DFT-LDA run on ZrSSe in P-3m1 finished: calculated energy band gap = 0.2 eV; vs experiment: band gap 1.46 eV (single crystal, n-type, approximate)
DFT (PBEsol) run on hexagonal close-packed zinc, +2.25% biaxial strain in the (11-20) plane, other dimensions held (remark: without LO-TO splitting) finished: top zone-centre optical mode = 139 cm^-1; vs experiment: unstrained Zn (hcp, P63/mmc): highest zone-centre phonon 4.57 THz (80 K, Γ3+ mode)
BLYP run on lutetium monoselenide in P6_3/mmc finished: electronic DOS g(E_F) = 0.716 states/eV per atom, mean Fermi velocity ⟨v_F⟩ = 4.329 10⁵ m/s
DFT-LDA run on SnGaNi6 in P-6m2 finished: cell volume per atom = 11 Å³/atom